First-principles data

formula & case & theory & remark & ¹⁷O QCC (C_Q) [MHz] \\
\hline
low-density a-InGaZnO4 model with ρ = 5.24 g·cm⁻³ & O atom (bonded to 2 In and 1 Zn; 2.90 Å from the defect) at an O vacancy holding one H (charge +1; as H on metal; the missing O was bonded to 1 In, 2 Ga and 1 Zn; nearest metals Ga at 2.0 Å, Ga at 2.0 Å, Zn at 2.1 Å, In at 2.4 Å and Zn at 3.7 Å) & LAK on r2SCAN geometries & such values missed their lab check; a learned potential made the glass; the structure isn't a minimum in HSE06 & 3.61 \\